Calculated properties

Q: What does SevenNet-0+D3(BJ) (machine-learned potential) give for cubic AlCa$_2$O$_6$Ta in Fm$\bar{3}$m, #225 (lattice fixed to that of Sr$_2$AlTaO$_6$)?
A: The wavenumber of the lowest-lying optical phonon at the Brillouin zone centre (negative if imaginary) is -178.9 cm-1.

Task: estimate the HSE06 result for orthorhombic ordered In$_{0.5}$Al$_{0.5}$P$_{0.5}$As$_{0.5}$ in Pmm2, #25.
Answer: computed min. direct gap 1.892 eV